LAK on r²SCAN geometries gives an O atom (bonded to 2 In and 1 Zn; 3.90 Å from the defect) at an O vacancy holding one H (charge -1; as H on metal; the missing O was bonded to 2 In and 1 Ga; nearest metals Ga at 1.7 Å, In at 1.8 Å, In at 2.2 Å, Ga at 3.3 Å and Zn at 3.5 Å) in a-InGaZnO₄ model prepared by cooling at 3 K/ps (remark: such values missed their lab check; a learned potential made the glass; it may ionize in a larger cell; metals trap two of the electrons, and in HSE06 such forms are almost never as stable as charge +1) a quadrupole coupling C_Q of ¹⁷O of 4.75 MHz.